formula & space group & system & method & remark & result \\
\hline
tetragonal PdCdInZn & P4mm & - & MACE-MPA-0 (machine-learned potential) & - & lowest optical phonon at the zone centre (negative if imaginary) 65.52 cm⁻¹ \\
orthorhombic YScAlN3 & Imm2 & - & SevenNet-0 (machine-learned potential) & - & lowest optical phonon at the zone centre (negative if imaginary) -212.7 cm⁻¹ \\
GeSi5N8 & Pm & -3.6% biaxial strain in the (100) plane, other dimensions held & PBEsol & - & lowest optical phonon at the zone centre (negative if imaginary) 126.0 cm⁻¹; mean electronic relative permittivity 4.346; long-wavelength refractive index (mean over directions) 2.085 \\
Mn5Co4Pt & P4/mmm & - & PET-OMat-S (machine-learned potential) & - & lowest optical phonon at the zone centre (negative if imaginary) 68.75 cm⁻¹ \\
monoclinic Nb5O12 & C2 & - & MACE-MPA-0 (machine-learned potential) & doubtful: it relaxed to a cell whose proportions differ from the given one's by over 8% & lowest optical phonon at the zone centre (negative if imaginary) 59.32 cm⁻¹ \\
monoclinic MoReTe4 & Cm & - & optB88-vdW & - & lowest optical phonon at the zone centre (negative if imaginary) 82.08 cm⁻¹ \\
tetragonal AgO4I & I-42m & - & r2SCAN+rVV10 & - & lowest optical phonon at the zone centre (negative if imaginary) 82.69 cm⁻¹ \\
MgCdZn2O4 & Cm & - & PBEsol & - & lowest optical phonon at the zone centre (negative if imaginary) 65.62 cm⁻¹ \\